Computed values

La3CI5 (space group P-1, #2) / r2SCAN+rVV10 / computed band gap 0.23 eV